First-principles data

bare W(110) surface, ordered monolayer of the carboxylic acid C13H10O2 (R-COOH → RCOO* + ½ H2, R = biphenyl-4-yl), grafting density 4.72 molecules/nm², 2 per simulation cell / r2SCAN+rVV10 on rev-vdW-DF2 geometries (remark: this kind of calculation missed its lab check; such changes were mostly too negative) / coating-induced work function change: -2.33 eV